Computed values

When CaC2 (calcium carbide) (I4/mmm) (4 GPa) is calculated with GW (G0W0@PBE), the calculated direct band gap is 3.907 eV.